Calculated properties

At the r2SCAN+SOC level, a tin-for-aluminum substitution (Sn_{Al}) in Ag4Zn2Al (space group Cmmm) (1 in 4) shows a density of states within about 0.4 eV of the Fermi level of 0.262 states/eV per atom.

According to r2SCAN+rVV10, a cobalt-for-germanium substitution (Co_{Ge}) in tantalum digermanide (TaGe2) (space group P3212) (1 in 18) has a density of states within about 0.4 eV of the Fermi level of 0.311 states/eV per atom, a spin polarisation near the Fermi level of -9.10 %, a net spin moment of the cell of 1.746 μB and a largest spin moment on one atom of 1.717 μB.

At the GGA-PBEsol level, CuSnSb2 (space group I-42d) shows a density of states within about 0.4 eV of the Fermi level of 0.456 states/eV per atom.

According to r²SCAN, a cobalt-for-copper substitution (Co_{Cu}) in Ca2Pt3Cu (space group R-3m) (1 in 4) has a density of states within about 0.4 eV of the Fermi level of 0.481 states/eV per atom, a spin polarisation near the Fermi level of -4.87 %, a net spin moment of the cell of 2.16 μB and a largest spin moment on one atom of 1.979 μB.

According to r²SCAN, neutral interstitial boron (B_{i}) in PdCo7Si2Ge2 (space group Pm) (24-atom cell) has a density of states within about 0.4 eV of the Fermi level of 0.524 states/eV per atom, a spin polarisation near the Fermi level of -26.60 %, a net spin moment of the cell of 9.258 μB and a largest spin moment on one atom of 1.176 μB.

According to r²SCAN, Pt2Cu13 (space group P-1) has a density of states within about 0.4 eV of the Fermi level of 0.316 states/eV per atom.

According to r2SCAN+rVV10, a tellurium-for-titanium substitution (Te_{Ti}) in CaTi2O4 (space group Cmcm) (1 in 12) has a density of states within about 0.4 eV of the Fermi level of 0.353 states/eV per atom.

According to BEEF-vdW, IrPd3Al4 (space group R3) has a density of states within about 0.4 eV of the Fermi level of 0.384 states/eV per atom.

According to DFT-LDA, Zn substituting for Ga in Sc5Ga2Te (space group Fmmm) (1 in 8) has a density of states within about 0.4 eV of the Fermi level of 1.184 states/eV per atom.

According to DFT-LDA, AgPb4 (space group Ccce) has a density of states within about 0.4 eV of the Fermi level of 0.479 states/eV per atom.

According to r²SCAN, a sulfur-for-nitrogen substitution (S_{N}) (site 3 of 6) in In7N6As (space group P1) (1 in 12) has a density of states within about 0.4 eV of the Fermi level of 0.075 states/eV per atom.

At the rVV10 level, NbSn3S8 (space group P2/m) shows a density of states within about 0.4 eV of the Fermi level of 0.251 states/eV per atom, a shear modulus (Hill average) of 20.43 GPa, a Young's modulus (Hill average) of 51.59 GPa and a Poisson's ratio (Hill average) of 0.263.

According to r²SCAN, a neutral vacancy on the copper sublattice (V_{Cu}) in Rh3Cu (space group C2/m) (32-atom cell) has a density of states within about 0.4 eV of the Fermi level of 1.405 states/eV per atom.

At the r²SCAN level, a neutral Cu-on-Ru antisite in RuCu3S4 (space group I-42m) (32-atom cell) shows a density of states within about 0.4 eV of the Fermi level of 0.560 states/eV per atom.

According to N12, MnPt4Co5 (space group P4/m) has a density of states within about 0.4 eV of the Fermi level of 1.445 states/eV per atom, a spin polarisation near the Fermi level of -33.41 % and a largest spin moment on one atom of 2.990 μB.

At the GGA-PBEsol level, Ta5Bi (space group P2/m) shows a density of states within about 0.4 eV of the Fermi level of 0.718 states/eV per atom.